Computed values

formula; space group; case; method; semilocal ionisation energy [eV]; semilocal electron affinity [eV]
CaLa4Si3O13; P-3, #147; (0001)-oriented surface; r2SCAN+rVV10; 5.43; 0.27